DFT results

[RPBE on rescaled r²SCAN geometries] MoSi2 in I4/mmm, Cl trapped at a vacancy of Si, Cl next to 5 Mo and 9 Si (remark: not checked against measurements): binding energy of interstitial Cl to the vacancy (positive if they attract, without zero-point energy) = 6.35 eV, binding energy of interstitial Cl to the vacancy (positive if they attract, with zero-point energy from r2SCAN) = 6.38 eV